Computed values

## tellurium-doped tetragonal-phase Hf0.5Zr0.5O2 (P42/nmc), doping level 12.5% of cation sites, fully relaxed Hf14Zr14Te4O64 supercell, one special quasi-random structure
r2SCAN+rVV10 results
remark: the tetragonal cell is distorted, and is tetragonal only on average; the cell is held, and may deform if free
average dynamical charge of Te, Born (transverse): 5.35 e
average dynamical charge of Hf, Born (transverse): 5.31 e
average dynamical charge of Zr, Born (transverse): 5.39 e
average dynamical charge of O, Born (transverse): -2.68 e